formula	space group	theory	constant-volume specific heat (Cv, 298 K) [J g⁻¹ K⁻¹]
AuSb<sub>2</sub>H<sub>4</sub>F<sub>16</sub>	P-1	r2SCAN+rVV10	0.551
LaCuZnP<sub>2</sub>	P3m1	DFT-r2SCAN	0.351
1T-SnSe<sub>2</sub>	P-3m1	r2SCAN+rVV10	0.259
Ba<sub>3</sub>Sc<sub>2</sub>O<sub>5</sub>F<sub>2</sub>	I4/mmm	DFT-r2SCAN	0.413
Na<sub>4</sub>Li<sub>5</sub>(BO<sub>3</sub>)<sub>3</sub>	C2/c	DFT-r2SCAN	1.17
MnFe(PO<sub>4</sub>)<sub>2</sub>	Pmn2<sub>1</sub>	r2SCAN+U	0.646
Mg<sub>2</sub>MoO<sub>4</sub>(SeO<sub>3</sub>)	P2<sub>1</sub>	DFT-r2SCAN	0.600
Ba<sub>2</sub>NbN<sub>3</sub>	C2/c	DFT-r2SCAN	0.302
K<sub>3</sub>B<sub>6</sub>O<sub>10</sub>Cl	R3m	DFT-r2SCAN	0.765
Na<sub>3</sub>Y(CO<sub>3</sub>)<sub>3</sub>	Ama2	DFT-r2SCAN	0.776
LaHfSbO<sub>6</sub>	P-31c	DFT-r2SCAN	0.323
Fe2TiO4	C2/c	r2SCAN+U	0.614